We ran r2SCAN+rVV10 on a freestanding Hf₀.₅Zr₀.₅O₂ membrane with (001) faces and 6 cation layers, derived from the monoclinic P21/c polymorph (cations ordered in alternating Hf and Zr planes, 3 H₂O per surface, in-plane cell area 27 Å²) (remark: not checked against measurements; some molecules are loosely bound and turn easily; sensitive to the arrangement of H) and found that its mean Bader charge of H2O bound to no cations (at the face with the higher vacuum level) is 0.00 e and its average H₂O Bader charge on the termination with the higher vacuum level (species bound to 1 cation) is 0.00 e.